formula; space group; system; functional; remark; result; measured
CePtPO; P4/nmm; -; mBEEF; -; "reflectance at 589 nm 41.87 %; refractive index at 589 nm 1.195; extinction coefficient at 589 nm 1.845; refractive index at 193 nm 2.033; extinction coefficient at 193 nm 1.522"; -
In3GaAs3Bi; P4/mmm; -; DFT (r2SCAN); -; "reflectance at 589 nm 65.82 %; refractive index at 589 nm 4.126; refractive index at 193 nm 1.118; extinction coefficient at 193 nm 1.798"; -
K2PdTe2; Cmc21; -; DFT-PBEsol; doubtful; "reflectance at 589 nm 31.11 %; extinction coefficient at 589 nm 1.619"; -
bcc Cr; -; biaxially strained by +1% in the (001) plane; TPSS; -; "reflectance at 589 nm 65.07 %; refractive index at 589 nm 4.670; extinction coefficient at 589 nm 4.618; refractive index at 193 nm 1.052; extinction coefficient at 193 nm 1.834"; unstrained Cr (Im-3m): refractive index = 3.1348 (at 633 nm)
NiGa2P3; Cm; -; DFT-PBEsol; -; "reflectance at 589 nm 47.48 %; refractive index at 589 nm 1.331; extinction coefficient at 589 nm 2.169; refractive index at 193 nm 1.430; extinction coefficient at 193 nm 2.427"; -
PbRhO3; P63/mmc; -; DFT (r2SCAN); -; "reflectance at 589 nm 23.50 %; refractive index at 589 nm 2.649; extinction coefficient at 589 nm 0.732; extinction coefficient at 193 nm 2.232"; -
Mg4GaSn5; P4/mmm; uniaxially strained by +1% along [110]; DFT (r2SCAN); -; "reflectance at 589 nm 71.57 %; refractive index at 589 nm 2.485; extinction coefficient at 589 nm 4.777; refractive index at 193 nm 0.236; extinction coefficient at 193 nm 2.055"; -
Ti2PSb; P63/mmc; -; MVS; -; "reflectance at 589 nm 42.93 %; refractive index at 589 nm 2.984; extinction coefficient at 589 nm 2.245; refractive index at 193 nm 1.903; extinction coefficient at 193 nm 1.948"; -
Fe6GaGe; P-6m2; biaxially strained by -2% in the (0001) plane; DFT (r2SCAN); -; "reflectance at 589 nm 58.56 %; refractive index at 589 nm 3.134; extinction coefficient at 589 nm 3.628; refractive index at 193 nm 1.947; extinction coefficient at 193 nm 1.788"; -
Hf3Mn2Ag; P4/mmm; -; DFT-PBEsol; -; "reflectance at 589 nm 55.46 %; refractive index at 589 nm 3.975; extinction coefficient at 589 nm 3.309; refractive index at 193 nm 1.294"; -
SrCaFeGeO6; F-43m; in the SrCaFeSnO6 lattice; DFT (r2SCAN); -; "reflectance at 589 nm 29.42 %; refractive index at 589 nm 2.424; extinction coefficient at 589 nm 1.419; refractive index at 193 nm 1.716; extinction coefficient at 193 nm 0.536"; -
SiSe2; P-3m1; -; r2SCAN+D3(BJ); -; "reflectance at 589 nm 30.47 %; refractive index at 589 nm 3.431; extinction coefficient at 589 nm 0.325; refractive index at 193 nm 2.436; extinction coefficient at 193 nm 2.738"; -
Pd4Cd5; C2/m; -; DFT-PBEsol; -; "reflectance at 589 nm 64.94 %; refractive index at 589 nm 1.316; extinction coefficient at 589 nm 3.107; refractive index at 193 nm 1.034; extinction coefficient at 193 nm 1.648"; -
SnPbSi4CGe5; R3; -; DFT (r2SCAN); -; "reflectance at 589 nm 44.66 %; refractive index at 589 nm 4.707; extinction coefficient at 589 nm 1.204; refractive index at 193 nm 1.056; extinction coefficient at 193 nm 2.641"; -
CoPt2Ni3Si6; P4mm; uniaxially strained by +0.5% along [110]; DFT-PBEsol; -; "reflectance at 589 nm 50.52 %; refractive index at 589 nm 3.530; extinction coefficient at 589 nm 2.831; refractive index at 193 nm 1.863; extinction coefficient at 193 nm 2.521"; -
AgCu2GaS4; Pmn21; -; DFT (r2SCAN); -; "reflectance at 589 nm 3.961 %; refractive index at 589 nm 1.289; extinction coefficient at 589 nm 0.359; refractive index at 193 nm 2.227; extinction coefficient at 193 nm 1.350"; -